At the r2SCAN+rVV10 level, the polar o-phase of HfO2 (Pca2₁) (film orientation (101), biaxial strain +1%, switching mode uniform, path via tetragonal) shows a volume per cation site (at the transition state) of 33.28 Å³ and a theoretical band gap (at the transition state) of 5.24 eV.

At the r2SCAN+rVV10 level, wurtzite-phase GaN ((0001) epitaxial film, in-plane biaxial strain -2%) shows a volume per cation site of 21.93 Å³, a c/a ratio of 1.678, a mean internal parameter u of 0.3714 and a mean in-plane stress (positive if tensile) of -9.8 GPa.

At the r2SCAN+rVV10 level, barium-doped tetragonal Hf0.5Zr0.5O2 (space group P42/nmc) with Ba on 3.12% of its cation sites and compensating vacancies on 1.56% of its O sites (epitaxially strained to the (111) plane of the polar phase at +3% biaxial strain, in its own lowest-energy orientation, single Zr16Hf15BaO63 SQS) (remark: the tetragonal cell is distorted, and is tetragonal only on average) shows a volume per cation site of 34.70 Å³ and a mean in-plane stress (positive if tensile) of 5.9 GPa.

At the r2SCAN+rVV10 level, Ca-substituted wurtzite ZnO (8.33% cation-site substitution) (0 GPa, one Zn44Ca4O48 quasirandom supercell, lowest of the unconstrained ferroelectric switching paths found, 48 formula units) shows a volume per cation site (at the transition state) of 24.55 Å³, a c/a ratio (at the transition state) of 1.576 and a theoretical band gap (at the transition state) of 1.46 eV.

According to r2SCAN+rVV10, Sc-substituted wurtzite GaN (66.7% cation-site substitution) (stress-free, single Sc32Ga16N48 special quasirandom structure, collective polarization reversal through the hexagonal-BN-like intermediate) has a volume per cation site (at the transition state) of 24.99 Å³, a c/a ratio (at the transition state) of 1.255 and a theoretical band gap (at the transition state) of 1.50 eV.

At the r2SCAN+rVV10 level, Y-substituted wurtzite GaN (33.3% cation-site substitution) (uniform switching path through layered-hexagonal, (0001) film, ε_biax = +1%, one quasirandom Ga32Y16N48 cell) shows a volume per cation site (at the transition state) of 25.81 Å³, a c/a ratio (at the transition state) of 1.475 and a theoretical band gap (at the transition state) of 1.82 eV.

According to r2SCAN+rVV10, Ca-doped rocksalt GaN with 6.25% cation substitution and charge-compensating vacancies on 2.08% of the nitrogen sites (stress-free, Ga45Ca3N47 SQS supercell, one configuration) has a volume per cation site of 19.81 Å³.

According to r2SCAN+rVV10, polar orthorhombic (Pca21) ZrO2 with Gd on 3.12% of the cation sites, Ga on 3.12% of the cation sites and compensating vacancies on 1.56% of the O sites (stress-free, one quasi-random Zr30GdGaO63 cell) has a volume per cation site of 34.03 Å³ and a mean polar displacement of the anions from their fluorite sites of 0.257 Å.

According to r2SCAN+rVV10, wurtzite AlN with 8.33% Y on the cation sublattice, the Y atoms occupying only every other basal plane (Al44Y4N48 cell relaxed to zero stress, spatially uniform P reversal passing through the layered hexagonal configuration) has a volume per cation site (at the transition state) of 20.67 Å³, a c/a ratio (at the transition state) of 1.279 and a theoretical band gap (at the transition state) of 3.14 eV.

At the r2SCAN+rVV10 level, gadolinium-doped tetragonal ZrO2 (space group P42/nmc) with Gd on 6.25% of its cation sites and compensating vacancies on 1.56% of its O sites (epitaxially strained to the (001) plane of the polar phase at +1% biaxial strain, in its own lowest-energy orientation, single Zr30Gd2O63 SQS) shows a volume per cation site of 34.76 Å³ and a mean in-plane stress (positive if tensile) of 5.4 GPa.

At the r2SCAN+rVV10 level, Zn+V co-substituted AlN in the zinc blende structure (cation site fractions: Zn 8.33%, V 4.17%) (stress-free, Al42Zn4V2N48 SQS supercell, one configuration) shows a volume per cation site of 21.13 Å³.

At the r2SCAN+rVV10 level, HfO2 (polar orthorhombic Pca2₁) doped with La on 6.25% of the cation sublattice and charge-balanced by vacancies on 1.56% of O sites (stress-free cell, one SQS of composition Hf30La2O63, uniform +P to -P reversal, polar ↔ spacer layers) (remark: another path to the same state is lower) shows a volume per cation site (at the transition state) of 35.57 Å³ and a theoretical band gap (at the transition state) of 4.12 eV.

According to r2SCAN+rVV10, B1-phase Al0.75Sc0.25N with Ca occupying 2.08% and Hf occupying 2.08% of cation sites (stress-free, Al34Sc12HfCaN48 SQS supercell, one configuration) has a volume per cation site of 18.56 Å³.

At the r2SCAN+rVV10 level, Lu-substituted wurtzite AlN (8.33% cation-site substitution) ((0001) epitaxial film, +1% biaxial strain, alloy modeled by one Al44Lu4N48 SQS) shows a volume per cation site of 21.88 Å³, a c/a ratio of 1.560, a mean internal parameter u of 0.3875 and a mean in-plane stress (positive if tensile) of 4.1 GPa.

At the r2SCAN+rVV10 level, Hf0.5Zr0.5O2 (polar orthorhombic Pca2₁) doped with Al on 6.25% of the cation sublattice and charge-balanced by vacancies on 1.56% of O sites ((001) film, -3% biaxial strain, Hf15Zr15Al2O63 SQS cell, homogeneous polarization switching via Pbcm with O crossing the cation planes) shows a volume per cation site (at the transition state) of 31.79 Å³ and a theoretical band gap (at the transition state) of 3.77 eV.

According to r2SCAN+rVV10, O-deficient, Ga-doped monoclinic Hf0.5Zr0.5O2 (P21/c), 12.5% of cation sites holding Ga and 3.12% of O sites empty for charge neutrality (epitaxially strained to the (001) plane of the polar phase at +2% biaxial strain, in its own lowest-energy orientation, single Hf14Zr14Ga4O62 SQS) has a volume per cation site of 34.45 Å³ and a mean in-plane stress (positive if tensile) of 1.1 GPa.

According to r2SCAN+rVV10, polar orthorhombic HfO2 containing Ce on 12.5% of the cation sites in a planar arrangement, adjacent cation planes normal to the a axis being filled in turn (Hf28Ce4O64 cell at zero stress, coherent polarization reversal along the Pbcm pathway, O ions moving across the cation planes) has a volume per cation site (at the transition state) of 33.33 Å³ and a theoretical band gap (at the transition state) of 2.24 eV.

At the r2SCAN+rVV10 level, AlN, layered hexagonal, buckling suppressed by constraint, cation-site dopants Be (12.5%) and Si (12.5%) (stress-free, Al36Be6Si6N48 SQS supercell, one configuration) shows a volume per cation site of 18.68 Å³ and a c/a ratio of 1.288.

According to r2SCAN+rVV10, ZrO2 (polar orthorhombic Pca2₁) doped with Ca on 3.12% of the cation sublattice and charge-balanced by vacancies on 1.56% of O sites ((111) epitaxial film, biaxial strain of +1%, alloy modelled by one Zr31CaO63 SQS, spatially uniform switching via a tetragonal structure) has a volume per cation site (at the transition state) of 34.29 Å³ and a theoretical band gap (at the transition state) of 4.25 eV.

At the r2SCAN+rVV10 level, wz-GaN with Sc on 25% of all cation sites, added plane by plane to adjacent (0001) layers (free of stress, Ga36Sc12N48 per cell, easiest unconstrained route found for 180° polarization switching in 48 formula units) shows a volume per cation site (at the transition state) of 24.66 Å³, a c/a ratio (at the transition state) of 1.651 and a theoretical band gap (at the transition state) of 2.48 eV.

At the r2SCAN+rVV10 level, Cr-substituted AlN in the rocksalt structure (Cr cation-site fraction 33.3%) (stress-free, Al32Cr16N48 SQS supercell, one configuration) (remark: an electronic state is unsure) shows a volume per cation site of 17.04 Å³ and a net spin moment of the cell (from a start with parallel spins) of 48 μB.

At the r2SCAN+rVV10 level, wurtzite Al0.67Sc0.33N with La on 8.33% of the cation sites (stress-free, one quasi-random Al28Sc16La4N48 cell, uniform polarization reversal through the layered hexagonal structure) shows a volume per cation site (at the transition state) of 23.67 Å³, a c/a ratio (at the transition state) of 1.257 and a theoretical band gap (at the transition state) of 1.59 eV.

According to r2SCAN+rVV10, wurtzite-type AlN containing Ge at 6.25% of cation sites and charge-balancing cation vacancies at 2.08% of cation sites (stress-free, single Al44Ge3N48 special quasirandom structure, collective polarization reversal through the hexagonal-BN-like intermediate) has a volume per cation site (at the transition state) of 19.62 Å³, a c/a ratio (at the transition state) of 1.293 and a theoretical band gap (at the transition state) of 3.37 eV.

At the r2SCAN+rVV10 level, Sc-substituted wurtzite GaN (25% cation-site substitution) (stress-free, Ga36Sc12N48 SQS supercell, one configuration) shows a volume per cation site of 24.00 Å³, a c/a ratio of 1.589 and a mean internal parameter u of 0.3835.